Computed values

Calculations on TaSiC<sub>2</sub> (P3m1, no. 156) with AM05 (remark: doubtful: it includes the strain energy of another functional's geometry) yield a formation energy from the elements of 0.07 eV per atom.
Calculations on In<sub>2</sub>GaSb<sub>2</sub>As (Imm2, no. 44) with PBE+D4 (remark: doubtful: it includes the strain energy of another functional's geometry) yield a formation energy from the elements of -0.06 eV per atom.
Calculations on In3GaP4 (P-43m) with MACE-MPA-0 (machine-learned potential) yield a formation energy from the elements of -0.27 eV per atom.
With PBEsol, we obtain for CdMnTe<sub>2</sub> (R3m, no. 160) (remark: not the ground state; doubtful: it includes the strain energy of another functional's geometry) a formation energy from the elements of -0.12 eV per atom.